Calculated properties

1. CaCu2O4 (Pmna), (111) surface, ending in O over Cu, from the bulk band edges: HSE06 CBM depth below vacuum 4.79 eV
2. monoclinic Ba1 Hf2 O5 (No. 12), (100) slab, top layer O, then HfO, from the bulk band edges: HSE06 CBM depth below vacuum 1.07 eV
3. rhombohedral Te2 Tl1 Y1 (No. 166), (01-12) slab, top layer Te, then TlY, from the bulk band edges: r2SCAN+rVV10 CBM depth below vacuum 4.11 eV
4. tetragonal As4 Si1 Sn1 Zn2 (No. 82), (001) slab, top layer a half layer of As, then ZnSi, from the bulk band edges: r2SCAN CBM depth below vacuum 4.42 eV